compound  space group  case  method  remark  result  measured
LiLuH4  I4_1/a  -  PET-MAD-S 1.6 (machine-learned potential)  -  V/N 9.9 Å³/atom  -
LiOH  R3m  -  BLYP  -  G_Hill 25.55 GPa; VRH-averaged elastic modulus E 64.32 GPa; elastic constant C11 88.41 GPa; elastic constant C12 31.53 GPa; elastic constant C13 15.78 GPa  -
PtPd3Ge4  Pm  shear strain of +1.12% between the [100] and [010] directions  PET-MAD-S 1.6 (machine-learned potential)  -  E_strain 0.389 meV atom⁻¹; stress in shear 0.704 GPa  -
Eu2Ta2O7  Cmcm  -  PBE+U  -  heat of formation -3.48 eV atom⁻¹  -
Cu3IrCd8  Pm-3m  -  DFT (PBEsol)  -  B_0 76 GPa  -
η-AuSn4  Ccce  +2.25% shear strain between [100] and [010]  r2SCAN meta-GGA  -  electronic density of states near the Fermi level (within about 0.2 eV) 0.401 states/eV per atom; stress in shear 0.211 GPa  -
Hf4AlC2Se  P-6m2  -0.75% isotropic strain within the (0001) plane  optB86b-vdW  -  electronic density of states near the Fermi level (within about 0.2 eV) 0.200 states/eV per atom  -
Sr2PtAuZn12  I4/mmm  -  PET-OMAD-S (machine-learned potential)  -  heat of formation -0.21 eV atom⁻¹  -
SnSiP2  I-42d  -  LAK  -  V/N 23.3 Å³/atom  -
ZrNH  P4_2/mmc  -  HSE06 hybrid DFT  doubtful: it includes the strain energy of another functional's geometry  relative energy E_rel (reference: F-43m ordering) 285.4 meV atom⁻¹  -
alpha-KrF2  -  at 4 GPa  r2SCAN+rVV10  -  effective mass of electrons 0.89 mₑ  -
Nb2Ir2GaBi  I-42d  -  PBEsol+DMFT  -  maximum long-time d-shell magnetic moment in the paramagnetic phase 0.045 Bohr magnetons; largest instantaneous d-shell moment m_inst 1.699 Bohr magnetons  -
AgInPb5  P4/mmm  -  HISS+SOC  -  calculated bandgap energy 0.00 eV  -
Ta2FeIr2CoAl2  P-4m2  -  MACE-MPA-0 (machine-learned potential)  doubtful: it relaxed to a cell whose proportions differ from the given one's by over 8%  V/N 14.2 Å³/atom  -
Au2CuSn4  C2/m  +4.5% isotropic strain within the (010) plane  DFT (PBEsol)  doubtful  E_strain 22.29 meV atom⁻¹  -
Pt3AuPd2Cu6  I4mm  +1.5% isotropic strain within the (100) plane  r2SCAN meta-GGA  -  length of lattice vector c 21.04 Å; calculated density 13.86 g/cm³; ⟨d_NN⟩ 2.611 Å; minimum first-shell distance around Cu 2.600 Å; maximum distance from Cu to its first-shell neighbors 2.800 Å; ε_zz (z normal to the (100) plane) -1.854 %  -
cubic SrVO3  -  -  DFT (PBEsol)  doubtful: the k-mesh, or the interpolation on it, may be too coarse  spin polarisation in the vicinity of the Fermi level 10.09 %; largest single-site spin moment (m_max) 0.215 Bohr magnetons  -
V3CrAl2C2  P3m1  -  PET-OMat-S (machine-learned potential)  -  B_0 164 GPa  -
Sc4SiGe3  Cm  -  HSE06 hybrid DFT  -  electronic density of states near the Fermi level (within about 0.2 eV) 0.392 states/eV per atom  -
YF3  P6_3/mmc  -  HSE06+BSE  -  exciton binding energy (lowest direct state) 1.541 eV; energy of the lowest optically active exciton 8.431 eV; refractive index at 589 nm including excitonic effects 1.714  YF3 (Pnma): refractive index 1.46 (at 2500 nm)
Ta2Au2C  R-3m  -  DFT (PBEsol)  -  elastic constant C33 330.5 GPa; elastic constant C44 84.07 GPa; Poisson's ratio ν_H in the Hill approximation 0.365; longitudinal sound speed in the polycrystalline material 4.168 km/s; polycrystalline shear wave velocity 1.923 km/s; Debye temperature from elastic constants 261.2 K  -
Cs3NaSe4  Immm  cell parameters taken from Cs3NaTe4  HSE06 hybrid DFT  -  calculated bandgap energy 1.58 eV  -
TaMo2S3Se3  Cm  -  r2SCAN+D3(BJ)  -  calculated density 6.649 g/cm³; ⟨d_NN⟩ 2.457 Å; a-axis length 12.60 Å; unit-cell edge length b 3.299 Å; length of lattice vector c 9.889 Å; ∠(a, c) of the conventional cell 120.9 degrees  -
TaCrIrNi  Pmmm  -  vdW-DF-C09  doubtful: it includes the strain energy of another functional's geometry  heat of formation -0.29 eV atom⁻¹  -